Formula & Space group & System & Functional & Remark & Result \\
\hline
hydroxylated monoclinic ZrO$_2$ (-111) surface with a bridging OH density of 4.5 nm⁻² & - & tricarbonyl(trimethylenemethane)ruthenium adsorbed on a full inhibitor layer of (dimethylamino)trimethylsilane (bound by SiMe3(NMe2) + H* → SiC3H9* + C2H7N; 3.0 per nm²), less one molecule per cell,, 1.33 nm² slab cell, gas phase at 10 Pa & transition-state theory on rev-vdW-DF2//r2SCAN+rVV10 & not checked against measurements; with estimated vibrations & log10 of the fractional coverage of physisorbed or chemisorbed intact molecules in equilibrium with the gas at 250 °C, not counting reactions -7.0 \\
SiO$_2$ glass of ordinary density modelled by the bond-switching method & - & reaction Si-O + HF → Si-F + H-O of one molecule with one Si-O bond, for one representative 1.62 Å Si–O bond, attacked Si coordinated by 4 O, leaving O by 2 Si, Si–O–Si angle 157° & r2SCAN+rVV10 & the glass is a bond-switching model & ZPE correction to the energy of the reactant complex (relative to the isolated molecule and pristine glass) 0.07 eV; zero-point vibrational energy (ZPVE) correction to the saddle-point energy relative to the free molecule and the gas-free glass 0.01 eV; ZPVE contribution to the reaction energy ΔE$_r$ (w.r.t. the gas-phase reactant and guest-free glass) 0.11 eV \\
isolated He⁰–Ga⁰ atom pair & - & ΔE = E$_{pair}$ − ΣE_atom, lowest electronic state identified & scalar-relativistic PBE0 & not checked against measurements & V(r = 0.3 Å) 523.4 eV; V(r = 0.35 Å) 356.8 eV; V(r = 0.4 Å) 254.2 eV; V(r = 0.45 Å) 187.8 eV; V(r = 0.5 Å) 142.6 eV; V(r = 0.6 Å) 85.64 eV \\
4H-SiC (P63mc) with Al on 2.08% of the C sites (1.0×10²¹ cm⁻³) & - & periodic array of neutral dopants, site beside 4 Si (hexagonal), at the undoped r2SCAN lattice, site symmetry 3m & r²SCAN & not checked against measurements; another form is close in energy, and other methods may prefer it & average relative change in lattice parameter for an unconstrained cell 0.631 %; c-axis lattice strain upon cell relaxation 0.773 %; linear strain transverse to c on releasing the cell constraint 0.560 %; solute lattice expansion coefficient (linear strain per solute number density) 6.26 Å³; calculated strain-induced band-gap shift (dopant lattice strain only) -0.010 eV \\
diamond cubic silicon & Fd-3m & As$_{i}$ center & DD-RSH-CAM & a lower state may be missing; this method missed its lab check on levels & 300 K emission peak width (FWHM) for capture of a CBM electron by the +1 charge state 0.23 eV \\
zinc-blende GeSi & F-43m & C on Ge's site, ordered model, neutral, 1e20 defects/cm³ & r2SCAN + T-matrix and Boltzmann transport & this method missed its lab check; the real, disordered material conducts heat much less well & lattice thermal conductivity κ$_L$ at 200 K 106 W/m-K; lattice thermal conductivity κ$_L$ at 400 K 58.8 W/m-K; lattice thermal conductivity κ$_L$ at 600 K 41.9 W/m-K \\
a-InGaZnO (In:Ga:Zn = 3:1:2) & - & In atom (neighbours O at 2.06, 2.10, 2.11, 2.12 and 2.29 Å; nearest metal Ga at 3.06 Å; 2.41 Å from the defect) at an O vacancy (charge +2; the missing O was bonded to 3 In and 1 Zn; nearest metals In at 2.4 Å, In at 2.5 Å, In at 2.6 Å, Zn at 2.8 Å and In at 3.5 Å) & LAK on r2SCAN geometries & such values missed their lab check, which had only other elements; a learned potential made the glass & indium-115 quadrupolar coupling C_Q 307 MHz; electric field gradient asymmetry parameter 0.56 \\
otherwise H-terminated Ge(110) & - & reaction BH3(g) → BH2* + H* (dissociative adsorption) at two bonded surface atoms (bare Ge and bare Ge), 1.36 nm² supercell & HSE06-D3(BJ)//r2SCAN+rVV10 with a ωB97M-V cluster correction & r2SCAN+rVV10 missed its lab check on barriers & activation barrier from the start of the path 0.17 eV; saddle-point energy relative to the separated reactants -0.77 eV; reverse barrier 0.61 eV \\
individual Ir atom on a free-standing 1H-WS$_2$ monolayer in which O occupies one S site of the upper S plane & - & in its adsorbed configuration, reached from the upper face & r2SCAN+rVV10 & this method missed its lab check & height above the mid-plane of the sheet 2.67 Å \\
gaseous NbCl5(PH3)⁻ & - & doublet, anion of: pentachloro(phosphine)niobium & ωB97X-D3(BJ) & - & largest ∠Cl–Nb–P 172 degrees \\
amorphous InGaZnO4 (cooled at 3 K/ps) & - & O atom (bonded to 4 In and 1 Zn; 2.68 Å from the defect) at an O vacancy holding one H (charge -1; as H on metal; the missing O was bonded to 2 In and 1 Ga; nearest metals Ga at 1.7 Å, In at 1.8 Å, In at 2.2 Å, Ga at 3.3 Å and Zn at 3.5 Å) & r²SCAN & such values missed their lab check; a learned potential made the glass; it may ionize in a larger cell; metals trap two of the electrons, and in HSE06 such forms are almost never as stable as charge +1 & C_Q (e²qQ/h) of ¹⁷O -2.33 MHz; electric field gradient asymmetry parameter 0.78 \\
single Cu adatom at a close-packed Cu(100) step with Al occupying half of the edge sites in alternation & - & - & r2SCAN+rVV10 & the added element's arrangement is assumed & step-foot site energy referenced to the terrace -0.422 eV \\
a-InGaZnO (In:Ga:Zn = 3:2:1) & - & O atom (bonded to 2 In and 1 Ga at 1.83 to 2.11 Å), pristine, quenched model 2 & r²SCAN & such values missed their lab check; a learned potential made the glass & C_Q (e²qQ/h) of ¹⁷O 5.25 MHz; electric field gradient asymmetry parameter 0.24 \\
Rh(CH$_3$)(PF$_3$)$_2$ on the (111) surface of rhodium & - & - & rev-vdW-DF2 & this method missed its lab check & ΔE$_f$ (vs. Rh(s), CH$_4$(g), HF(g), PH$_3$(g), H$_2$(g)) -4.36 eV \\
ionization of the monoanion [SbCl(OH)$_5$]⁻ to the dianion [SbOCl(OH)$_4$]²⁻ and H⁺ in aqueous media & - & - & PBE0-D3(BJ)/SMD//B3LYP-D4 with no outer waters and a literature proton hydration energy & the same calculation in ωB97M-V/SMD missed its lab check; the method's mean absolute error on like measurements is 4.1 log units & −log₁₀ K$_a$ (T = 25 °C) 22.0 \\
Cl at the Σ19 (116)[1-10] symmetric tilt grain boundary in bcc Mo & - & 1.63 solute atoms per nm² & PBEsol & the same calculation in r2SCAN missed its lab check & segregation energy at the most stable site, relative to the most stable site in bulk Mo (negative = bound) -2.92 eV \\
an isolated pair of neutral Al and Zr atoms & - & lowest electronic state found, spin-unrestricted & scalar-relativistic r2SCAN & - & N$_α$ − N$_β$ at R = 1.8 Å 1; N$_α$ − N$_β$ at R = 2 Å 1; N$_α$ − N$_β$ at R = 2.2 Å 5; N$_α$ − N$_β$ at R = 2.4 Å 5 \\
the gas-phase dissociation IrMe2⁺ → IrMe⁺ + CH3 & - & - & ωB97M-V//ωB97X-D3(BJ) & not checked against measurements & D(0 K) 3.00 eV \\
AlH(CH$_3$)$_2$Br adsorbed on the Al-terminated Al$_3$Ta(110) surface & - & - & r2SCAN+rVV10//rev-vdW-DF2 & the same calculation in rev-vdW-DF2 missed its lab check & formation energy referenced to solid Al and gas-phase HBr, CH$_4$ and H$_2$ -1.36 eV \\
gas-phase reaction CH3CH(CH3)NCHCHNC(CH2)CH3 → CH3C(CH2)NCHCHNH + CH3CHCH2 & - & - & PBE0-D3(BJ) & not checked against measurements & ΔH$_{rxn}$ at 298 K 105.0 kJ/mol; entropy of reaction at 298 K and 1 bar 182 J/(mol K) \\
Hf$_{0.5}$Zr$_{0.5}$O$_2$ with the monoclinic P21/c structure, Er acceptors on 12.5% of the cation sublattice, O-site vacancies (3.12%) providing charge compensation & - & σ = 0, single SQS configuration, Hf$_{14}$Zr$_{14}$Er$_4$O$_{62}$ & LDA & not checked against measurements & min(a$_{pc}$, b$_{pc}$, c$_{pc}$) 5.112 Å; intermediate pseudocubic lattice parameter 5.169 Å; maximum pseudocubic lattice parameter 5.257 Å \\
bare TiN(100) & - & reaction [C5H7O2]* + Ru(EtCp)(dmpd) → dmpd* + [C5H7O2]Ru(EtCp)* (Ru(EtCp)(dmpd) = (2,4-dimethylpentadienyl)(ethylcyclopentadienyl)ruthenium) at a full inhibitor layer of acetylacetone (enol) (bound by Hacac → C5H7O2* + ½ H2; 3.4 per nm²), 1.78 nm² cell, gas at 10 Pa & transition-state theory on r2SCAN+rVV10 & not checked against measurements; from a constrained structure, not a true saddle; its electronic state is in doubt; with estimated vibrations & lg(A/s⁻¹) for the forward reaction of the adsorbed reactant, T = 250 °C 13.6; decadic logarithm of the rate coefficient in s⁻¹ for reaction out of the adsorbed state at 250 °C -49.1 \\
skutterudite Ru$_4$LaP$_{12}$ & - & at the r2SCAN equilibrium geometry & LAK & - & ρ₀λ product (constant mean free path approximation) 52.3 ×10⁻¹⁶ Ω m² \\
a-InGaZnO (In:Ga:Zn = 2:1:3) & - & O atom (bonded to 1 In and 2 Ga at 1.84 to 2.20 Å), pristine, quenched model 1 & LAK on r2SCAN geometries & such values missed their lab check; a learned potential made the glass & C_Q (e²qQ/h) of ¹⁷O 3.67 MHz \\
gaseous YMeCl2⁻ & - & doublet, anion of: dichloro(methyl)yttrium & ωB97X-D3(BJ) & - & zero-point energy 0.945 eV; lowest harmonic frequency 33 cm⁻¹; maximum harmonic vibrational wavenumber 3068 cm⁻¹ \\
Pca2₁ Hf$_{0.5}$Zr$_{0.5}$O$_2$ with 6.25% Ho on cation sites, compensated by vacancies on 1.56% of O sites & - & σ = 0, single SQS configuration, Hf$_{15}$Zr$_{15}$Ho$_2$O$_{63}$ & r2SCAN+rVV10 & - & Z*(Ho), mean 3.95 e; Z*(Hf), mean 5.22 e; Z*(Zr), mean 5.29 e; Z*(O), mean -2.63 e \\
Co & P63/mmc & free-standing 0.64 nm thick (10-10) film, 6 atomic layers, both faces Co-terminated and cut 0.71 Å above the next layer, 300 K, current along [1-210] & r2SCAN on rescaled PBEsol geometries & not checked against measurements & Sharvin conductance per unit width with E$_F$ shifted by -0.2 eV 10.7 G₀/nm; Sharvin conductance per unit width with E$_F$ shifted by -0.1 eV 10.2 G₀/nm; Sharvin conductance per unit width with E$_F$ shifted by +0.1 eV 10.1 G₀/nm; Sharvin conductance per unit width with E$_F$ shifted by +0.2 eV 11.2 G₀/nm \\
zinc-blende GaAs & F-43m & N on As's site, neutral, 1e20 defects/cm³ & r2SCAN + T-matrix and Boltzmann transport & this method missed its lab check & decrease in the lattice contribution to the thermal conductivity at 300 K 26 %; increase in inverse thermal conductivity at 300 K 8.3 m K/kW \\
layer of O(ads) on Si-terminated hex-MoSi$_2$(10-11) & - & supercell area of 1.07 nm² & RPBE//rev-vdW-DF2 & not checked against measurements; the surface itself rearranges; may be far too high, as forms that rebuild the surface were set aside & mean formation energy per adsorbate at 23.4 per nm², against O$_2$(g) -2.98 eV \\
isolated H⁰–Bi⁰ atom pair & - & ΔE = E$_{pair}$ − ΣE_atom, lowest electronic state identified & scalar-relativistic PBE0 & not checked against measurements; lacks spin-orbit coupling, which matters here & V(r = 1.1 Å) 6.415 eV; V(r = 1.2 Å) 2.943 eV; V(r = 1.3 Å) 0.694 eV; V(r = 1.4 Å) -0.734 eV; V(r = 1.5 Å) -1.603 eV \\
single Nb atom on freestanding pristine monolayer WS$_2$ in the 1H phase & - & - & HSE06+rVV10 on r2SCAN+rVV10 geometries & the same calculation in r2SCAN+rVV10 missed its lab check & transition-state energy relative to the isolated atom, for passage through the sheet 0.46 eV \\
freestanding (101)-oriented Hf$_{0.5}$Zr$_{0.5}$O$_2$ thin film 3 cation layers thick, cut from the ferroelectric orthorhombic Pca2_1 phase & - & adsorbate-free, polar axis c, Hf and Zr ordered in alternate layers, +/− faces defined by the as-cleaved polarization & HSE06 on r2SCAN+rVV10 geometries & not checked against measurements; the film left that phase as it relaxed, and what it became depends on the search & slab energy in excess of the bulk crystal divided by the total area of both surfaces 1.503 J/m2; E − E(bulk monoclinic P21/c) 1217.0 meV per cation; vacuum level difference between the polar faces (positive minus negative) 0.08 eV \\